Calculated properties

GFN1-xTB (tight binding) gives a two-dimensional crystal of C (in-plane uniaxial ε = +0.5%, ⊥ shortest lattice translation) a softest optical mode frequency at q = 0 (negative if unstable) of 769.3 cm-1.
DFT (PBE) predicts that AlNbO₄ (P4̄m2, #115) (remark: without LO-TO splitting) has a top zone-centre optical mode of 709 cm-1.
LAK predicts that Sn3SiC4 (P-43m) has a computed energy band gap of 2.2 eV.
PW91 gives MnPtAgSn (F4̄3m, #216) a net spin moment of 1.0 Bohr magnetons per atom.
DFT (PBEsol) predicts that SnCdSSe (R3m, #160) has a V/N of 23 Å³/atom.
optB88-vdW predicts that BeZnSeTe (P3m1, #156) has an average electron effective mass of 0.14 m_e.
revPBE predicts that Ti₃GeO₈ (P2, #3) (keeping the Sn₃GeO₈ lattice) has a computed E_g^dir of 2.264 eV.
GLLB-SC gives ordered BaZr₀.₅Ti₀.₅O₃ (Amm2, #38) (+3% biaxial strain parallel to (001)) an average electron effective mass of 1.94 m_e.
DFT (PBE) gives Sc2TaNbRu4Si4 (Pm) an a-axis lattice constant of 6.324 Å, a b-axis lattice constant of 4.011 Å, a c-axis lattice parameter of 7.287 Å, a crystal density of 7.909 g/cm3, a mean nearest-neighbor separation of 2.535 Å and a conventional-cell β of 90.03 °.
DFT (PBEsol) gives La₂BiFeO₆ (R3̄, #148) an E_form of -2.3 eV atom⁻¹.
DFT (PBEsol) gives Fe₂Co₃Ni₃ (P4̄m2, #115) (-2.4% biaxial (001) strain at constant perpendicular cell length) a N(E) within ~0.2 eV of E_F of 0.743 states/eV per atom, a spin polarization around the Fermi energy of -53.53 %, a max. atomic spin moment m_s of 2.637 μ_B, a strain energy E_s of 22.02 meV per atom and an average in-plane normal stress (+ tensile, − compressive) of -13.66 GPa.
DFT (PBEsol) gives SrMnCoAs₂ (I4̄m2, #119) (+1.6% biaxial strain parallel to (001)) (remark: doubtful) a strain energy E_s of -0.316 meV per atom.